| Formula | Symmetry | System | Theory | Remark | Result |
|---|---|---|---|---|---|
| m-zirconium oxide | - | Cl(O)-Mg(Zr) pair, in its lowest form at each charge | DFT-HSE06 | not checked against measurements | double acceptor level (1−/2−) above Ev 5.21 eV; dε(-1/-2)/dP, referenced to the VBM 9 meV/GPa; pressure coefficient of the (-1/-2) transition level relative to the conduction band, as depth below the CBM -12 meV/GPa |
| indium monophosphide (InP) | #216 | Ni on In's site at the perfect screw dislocation, Burgers vector 1/2⟨110⟩, line along ⟨110⟩, core structure: glide set, reconstructed with a double period, one defect per 16.7 Å of line | DFT-r2SCAN | - | distance between nickel and its closest atom in the bulk, charge -1 2.32 Å; q_Löwdin(Ni), bulk, defect charge -1 0.86 e; Hirshfeld-projected atomic moment of nickel in the bulk for defect charge -1 1.29 Bohr magnetons |